Computed values

CoNi2Sn6 in I4/mmm was studied in PET-OMat-S (machine-learned potential), where its lowest optical phonon frequency at Γ (imaginary shown as negative) equals 52.60 cm-1.